DFT results

| Compound | Space group | System | Method | Remark | Electron work function [eV] |
|---|---|---|---|---|---|
| (101)-oriented YGeS surface | P4/nmm, tetragonal | 10.3 Å film | PBEsol | doubtful | 4.28 |
| Ti2IrO5 | C2/m | (100) surface, 9.6 Å film | vdW-DF2 | - | 5.96 |
| AuCu3Sn4 | P-3m1 | (10-10) surface, 7.2 Å film | r2SCAN | - | 4.31 |
| (001)-oriented CuAg8 surface | P-1, triclinic | 18.3 Å film | r2SCAN | - | 4.05 |
| Ti6RuFe | - | (100) film, about 11 Å thick ({110} on the underlying tetragonal axes), with Co for the outermost Fe | HISS | - | 4.15 |
| (100)-oriented Pt5Mo surface | Cmmm, orthorhombic | 7.8 Å film | r2SCAN | - | 5.34 |
| (110)-oriented SnLa5Te4 surface | I4/m, tetragonal | 14.4 Å film | HSE06 | - | 2.62 |
| Zr3S | Cmcm | (010) surface, 10.0 Å film | r2SCAN | - | 3.86 |
| CoCeGe3 | - | (100)-oriented film, about 11 Å thick, with Y for the outermost Ce | SOGGA | - | 4.16 |
| (11-20)-oriented InAg3Mg2 surface | P-3m1, trigonal | 9.4 Å film | PBEsol | - | 4.12 |
| In4ZnCa5 | - | (110)-oriented film, about 8 Å thick, with Cd for the outermost In | r2SCAN | - | 3.27 |
| (100)-oriented SnAuSb2 surface | Cmmm, orthorhombic | 8.8 Å film | vdW-DF3-opt2 | - | 4.80 |
| CoNi4Al5 | C2/m | (100) surface, 11.7 Å film | HSE06 | - | 4.21 |
| (10-10)-oriented Ir3Nb surface | P63/mmc, hexagonal | 9.6 Å film | PBEsol | - | 4.67 |
| (101)-oriented Zn3Zr2Hf surface | P4/mmm, tetragonal | 12.4 Å film | r2SCAN | - | 3.90 |
| (110)-oriented GaPt2Ti2Sb surface | I-42d, tetragonal | 4.3 Å film | r2SCAN | - | 4.20 |